[DFT-PBEsol] tungsten (Im-3m, cubic), substitutional Ni on the W site at the 1/2⟨111⟩ screw dislocation, dislocation with b = 1/2⟨111⟩ lying along ⟨111⟩, defect–image distance 8.2 Å along the line: distance from Ni to its nearest atom (at the core) = 2.59 Å, Löwdin charge of Ni (at the core) = 0.45 e, distance of its best site from the core's centre = 1.6 Å, excess Voronoi volume of its best site in the clean core = 3.4 %